Computed values

r²SCAN run on La2GeSi (Amm2) finished: average Bader volume of La = 25.6 Å³, average Bader volume of Ge = 27.6 Å³, average Bader volume of Si = 27.1 Å³
r²SCAN run on Bi2O5Ti (Cmc2_1) finished: incompressibility = 40 GPa
r2SCAN+rVV10 run on C10H17NO6 (P2_1) finished: average QTAIM charge of C = 0.54 e, average QTAIM charge of H = 0.17 e, average QTAIM charge of O = -1.18 e, average QTAIM charge of N = -1.32 e
r²SCAN run on Cu2HfZn (Fm-3m) finished: ħω_p (intraband, unscreened) = 4.96 eV, energy of the lowest plasmon mode = 13.83 eV, negative of the ratio of the real to the imaginary part of the permittivity at 633 nm = 0.38, solar absorptance at zero transmittance = 45 %, luminous transmittance of a 10 nm thick film = 43 %, ⟨ε_2^inter⟩ (800–2500 nm) = 26